Computed values

DFT (r2SCAN) predicts that GaZr2SbSe2 in P-4m2 has a formation energy of -1.12 eV per atom.

G0W0 from r2SCAN predicts that Sr$_{4}$YBi$_{2}$AlO$_{12}$ in P$\bar{1}$ (against: water) has a theoretical E$_{g}$ (G0W0) of 3.52 eV.

DFT-PBEsol predicts that Pd$_{6}$InBBi in F$\bar{4}$3m has a bulk modulus of 159 GPa.

r2SCAN+rVV10 predicts that hafnium pentatelluride in Cmcm has a bulk modulus of 25 GPa.

r2SCAN+rVV10 predicts that SnGeF$_{4}$ in Cmce has an atomic volume of 16.2 A^3/atom.

DFT (r2SCAN) gives intermetallic TmCoGa$_{5}$(113) surface in P4/mmm (NM calculation) a specific surface energy of 1.29 J/m2.

r2SCAN+rVV10 gives Pb$_{7}$GdTh$_{7}$CmCl$_{48}$ in P3 a bulk modulus of 20 GPa.

DFT (r2SCAN) gives Na$_{2}$MgB$_{4}$ (sodium magnesium boride) in R$\bar{3}$m a D$_{calc}$ of 2.07 g/cm³, an E$_{coh}$ of 4.05 eV per atom and a D(E$_{F}$) of 0.24 per eV per atom.

DFT (r2SCAN) predicts that the (001) surface plane of TiMo$_{2}$Sb (titanium molybdenum antimonide) in P4/nmm has a specific surface energy of 0.13 J/m2.

r2SCAN+rVV10 gives the (0001) surface of RbYO2 in P63/mmc an E$_{vac}$ − E$_{VBM}$ (semilocal DFT) of 1.70 eV and an electron affinity E$_{ea}$ calculated with a semilocal XC functional of -2.66 eV.

DFT (r2SCAN) predicts that YCuSe$_{2}$ (yttrium copper selenide) in P3m1 has a D$_{calc}$ of 5.58 g/cm³ and an E$_{coh}$ of 4.70 eV per atom. When YCuSe2 (trigonal, P-3) is measured, the density is 5.57 g/cm³ (X-ray).

r2SCAN+U gives Ca$_{16}$LaCu$_{31}$O$_{64}$ (calcium lanthanum copper oxide) in P$\bar{1}$ a net magnetic moment μ of 0.00 μB per atom.